Simulation summary

compound, symmetry, case, functional, result
InSn(110) surface, P4/mmm, 9.4-Å-thick slab, DFT-r2SCAN, density of states within about 0.2 eV of the Fermi energy 0.513 states/eV per atom
MoPt2, -, "film with its surfaces parallel to the (001) planes, ~12 Å thick, outermost Pt replaced by Ag", DFT-PBEsol, density of states within about 0.2 eV of the Fermi energy 0.724 states/eV per atom
BaSrHf2O6, P4/mmm, -, MACE-MPA-0+D3(BJ) (machine-learned potential), mean atomic volume 14.3 Å³ per atom
WMoO4, Cmmm, "(100) surface, 13.9 Å film", PW91, density of states within about 0.2 eV of the Fermi energy 0.396 states/eV per atom